DFT results

RhF₃(10-14) on BaSnF₆(01-12) was studied in r²SCAN+rVV10 with HSE06 band edges, where its band offset VBM(RhF₃) − VBM(BaSnF₆) equals 2.82 eV and its band offset CBM(RhF₃) − CBM(BaSnF₆) equals -1.73 eV. the amorphous B₀.₇Y₀.₃O₁.₅/4H-SiC interface was studied in r²SCAN (remark: a learned potential made the glass), where its mass density of the insulator equals 3.009 g/cm^3 and its optical dielectric constant of the insulator equals 2.673. Within r²SCAN, a film of α-FeSi₂ on β-Ga₂O₃(-201) is found to have an interfacial energy per unit area (γ_int) of -1.49 J/m². a film of YB₂ on ZnO(000-1) was studied in r²SCAN, where its interfacial energy per unit area (γ_int) equals -4.22 J/m². HfMo2 on diamond(111) was studied in r²SCAN with HSE06 band edges (remark: this method failed its lab check), where its Schottky barrier height for electrons equals 4.20 eV and its Schottky barrier height for holes equals 1.10 eV. Within r²SCAN+rVV10, the ZrO₂(−111) (baddeleyite type)–Co(0001) interface is found to have an interface spacing of 1.45 Å. Bi₂TeO₆(111) with a BaTi₂O₅(001) overlayer was studied in r²SCAN+rVV10, where its work of separation equals 0.83 J/m², its minimum distance across the interface d_min equals 2.28 Å and its interface dipole potential equals -1.34 eV. Within r²SCAN+rVV10, CoSi₂(111) with a LaSb(100) overlayer is found to have a work of separation of 1.52 J/m², a minimum distance across the interface d_min of 2.74 Å and a Φ(LaSb) − Φ(CoSi₂) of -1.45 eV. Within r²SCAN+rVV10, C2/m CoGe(001) on Fd-3m MgAl2O4(100) is found to have a minimum distance across the interface d_min of 1.84 Å. Within r²SCAN with HSE06 band edges, a film of Ti₃Sb on 3C-SiC(110) (remark: this method failed its lab check) is found to have a Schottky barrier height for electrons of 0.01 eV and a Schottky barrier height for holes of 2.21 eV. I4/mmm Ca2ZnN2(001) on P63mc InN(10-10) was studied in r²SCAN+rVV10 with HSE06 band edges, where its band offset VBM(Ca₂ZnN₂) − VBM(InN) equals 0.98 eV and its band offset CBM(Ca₂ZnN₂) − CBM(InN) equals 1.89 eV. Within r²SCAN+rVV10 with HSE06 band edges, I4/m Hf5Te4(110) on P4/nmm LaSF(001) (remark: this method failed a lab check: a barrier's change between two metals on one substrate) is found to have a Schottky barrier height for electrons of -0.28 eV and a Schottky barrier height for holes of 2.63 eV.